{"compound": "IrCoCa2O6", "space_group": "P2_1/c, #14", "method": "r²SCAN", "bulk modulus B_0 [GPa]": 160}
{"compound": "Ta6Si5", "space_group": "Ibam", "method": "r²SCAN", "bulk modulus B_0 [GPa]": 217}
{"compound": "ZnErCsTe3", "space_group": "Cmcm, #63", "method": "r²SCAN+rVV10", "bulk modulus B_0 [GPa]": 24}
{"compound": "ordered CdTe0.75S0.25", "space_group": "P3m1, #156", "method": "r²SCAN+rVV10", "bulk modulus B_0 [GPa]": 46}
{"compound": "sodalite-type Al6Ca4O13", "method": "r²SCAN+U", "bulk modulus B_0 [GPa]": 101}
{"compound": "Ti2SbO2", "space_group": "I4/mmm", "method": "r²SCAN", "bulk modulus B_0 [GPa]": 112}
{"compound": "GaCuLa2", "space_group": "Pmmn, #59", "method": "r²SCAN", "bulk modulus B_0 [GPa]": 43}
{"compound": "Ag2Li3", "space_group": "P4/mmm, #123", "method": "r²SCAN+rVV10", "bulk modulus B_0 [GPa]": 30}
{"compound": "CoMgGe2O6", "space_group": "C2/c, #15", "method": "r²SCAN+U", "bulk modulus B_0 [GPa]": 133}
{"compound": "ZrCu2Zn3", "space_group": "P6/mmm", "method": "r²SCAN+rVV10", "bulk modulus B_0 [GPa]": 137}
{"compound": "In3ZnTi4", "space_group": "P4/mmm, #123", "method": "r²SCAN", "bulk modulus B_0 [GPa]": 100}
{"compound": "ZnN6", "space_group": "C2, #5", "method": "r²SCAN+rVV10", "bulk modulus B_0 [GPa]": 25}
{"compound": "RaSi2O5", "space_group": "C2/c, #15", "method": "r²SCAN", "bulk modulus B_0 [GPa]": 55}
{"compound": "Sb4O5Br2", "space_group": "P21/c", "method": "r²SCAN+rVV10", "bulk modulus B_0 [GPa]": 37}
{"compound": "C6O2N4F6", "space_group": "P2_1/c, #14", "method": "r²SCAN+rVV10", "bulk modulus B_0 [GPa]": 13}
{"compound": "KCuS", "space_group": "Pnma", "method": "r²SCAN+rVV10", "bulk modulus B_0 [GPa]": 20}